thermal ALD of Rh on Rh(111) from Rh(Me-amd)(CO)2, then HCHO, doses: 10 Pa for 2 s then 100 Pa for 10 s, with 5 s purges, Me-amd: N,N'-dimethylacetamidinate | a mean-field microkinetic model on r2SCAN+rVV10//rev-vdW-DF2 (worse than guessing on published processes) (remark: this model missed its lab check; the model has no sink for the precursor's carbon, so any that stays limits growth; the slab's lower magnetic state isn't used; unlimited, CVD-like growth from an endless supply of gas, with solid C favoured) | net Rh growth per cycle (400 °C): 12 atoms/nm²
thermal ALD of RhSi on Si-terminated MnP-type RhSi(011) (axes b < a < c) from RhCp(CO)2, then SiH4, doses: 10 Pa for 2 s then 100 Pa for 10 s, with 5 s purges | a mean-field microkinetic model on r2SCAN+rVV10//rev-vdW-DF2 (worse than guessing on published processes) (remark: this model missed its lab check; the model has no sink for the precursor's carbon, so any that stays limits growth; no growth of RhSi, with solid SiC favoured; that may be false, as this functional puts deposition too far uphill) | net Rh growth per cycle (100 °C): 0.00 atoms/nm² | net Si growth per cycle (100 °C): 0.00 atoms/nm² | net Rh growth per cycle (200 °C): 0.00 atoms/nm² | net Si growth per cycle (200 °C): 0.00 atoms/nm²